- La5Pb2Ge2 (Cmce): DFT (r2SCAN) formation energy -0.87 eV per atom
- Na3CaFe2(PO4)3 (R-3c): r²SCAN+U formation energy -2.49 eV per atom
- InTa2AsSe2 (P-6m2): r²SCAN+rVV10 formation energy -0.73 eV per atom
- Na3Li2Cu3Ti4O12 (C2/m): r²SCAN+U formation energy -2.44 eV per atom